First-principles data

DFT (r2SCAN) predicts that ScPtPdIn (F-43m) has a density of electronic states g(E) within roughly 0.2 eV on either side of the Fermi level of 0.446 states/eV per atom and a ⟨vF⟩ of 7.075 10⁵ m/s.

hybrid DFT (HSE06) gives a neutral vacancy on the O sublattice (site 1 of 4) in MgZn₃Si₂O₈ (C2, no. 5) (28-atom supercell) a calculated widest gap in the density of states around EF of 4.179 eV and a calculated energy separation between the highest filled and lowest empty states of 4.179 eV.

GFN1-xTB (tight binding) gives ordered Sn₀.₁₂₅Ge₀.₂₅Si₀.₆₂₅ (P3m1, no. 156) a density of electronic states g(E) within roughly 0.4 eV on either side of the Fermi level of 0.162 states/eV per atom.

DFT (r2SCAN) gives Ti4IrAu (P4/mmm) a lattice parameter along the a axis of 3.036 angstrom, a cell length c of 10.54 angstrom, a volumetric mass density of 9.922 g/cc, an avg. NN distance rNN of 2.749 angstrom and an average distance between Au and its 12 nearest neighbours of 2.908 angstrom.

DFT (PBEsol) gives a (001)-oriented TiTa₂Ge₃Si₃ surface (C2, no. 5) (film thickness 20.0 Å) a γ_surf of 2.40 J m⁻².

AM05 gives a Sn dopant on an Al site (site 2 of 5) in RuPt₂Ni₂Al₅ (P4mm, no. 99) (4% Sn-doped) a density of electronic states g(E) within roughly 0.4 eV on either side of the Fermi level of 0.379 states/eV per atom.

hybrid DFT (HSE06) predicts that a Si dopant on a Ga site in Ga₂SSe₂ (I4₁md, no. 109) (1 of 12 replaced) has a calculated widest gap in the density of states around EF of 1.928 eV and a calculated energy separation between the highest filled and lowest empty states of 0.000 eV.

r2SCAN+rVV10 predicts that a (001)-oriented Y₄CoPd surface (C2/c, no. 15) (film thickness 5.1 Å) has a γ_surf of 1.12 J m⁻².

hybrid DFT (HSE06) predicts that a (010)-oriented Mg₃Zn₃S₅Se surface (Cm, no. 8) (film thickness 11.8 Å) has an ionization potential of 6.75 eV.

r2SCAN+D3(BJ) predicts that a free-standing 2D crystal of uranyl difluoride (R3̄m, no. 166) (2 layers thick) has an ionization potential of 9.16 eV.

DFT (r2SCAN) predicts that Cu₂HgSiSe₄ (Pmn2₁, no. 31) has a lattice parameter along the a axis of 8.034 angstrom, a length of lattice vector b of 6.810 angstrom and a cell length c of 6.588 angstrom.

DFT (r2SCAN) gives a (100)-oriented Ba₂Y₂Ge₂O surface (I4/mmm, no. 139) (film thickness 9.3 Å) an avg. NN distance rNN of 2.736 angstrom, a distance between the top and bottom atomic planes of the slab of 7.935 angstrom and a shortest interatomic contact of 2.239 angstrom.

PET-OMat-S (machine-learned potential) gives Ta₃GaN (Cmcm, no. 63) a Hill-averaged shear modulus GH of 79.37 GPa, an aggregate Young's modulus Y (VRH) of 211.9 GPa, a ν_VRH of 0.335, a longitudinal sound speed in the polycrystalline material of 4.729 km s⁻¹, a vt (polycrystal) of 2.356 km s⁻¹ and a Debye characteristic temperature from elastic data of 322.4 K.

DFT (PBEsol) predicts that a neutral O vacancy in alpha-cristobalite GeO2 (P41212) (24-atom cell, Ge-rich) has an E_f of 0.55 eV.

hybrid DFT (HSE06) predicts that a (010)-oriented Sr₃Mg₂Au₃Sn surface (Amm2, no. 38) (film thickness 6.7 Å) (remark: doubtful) has an electron work function of 2.69 eV.

DFT (PBEsol) predicts that Y₂ScIn₃Se₆ (C2/m, no. 12) has a bulk modulus K of 44 GPa.